Computed values

| Formula | Space group | Case | Theory | Specific surface energy [J/m²] |
|---|---|---|---|---|
| SrCu<sub>2</sub>MnN<sub>2</sub> | P4/nmm, no. 129 | (110) face | DFT (r2SCAN) | 1.14 |